Compound & Space group & Case & Functional & Work function Φ [eV] \\
\hline
monoclinic AuAsTe & No. 12 & (100) surface, t$_{film}$ = 5.9 Å & LDA & 4.5 \\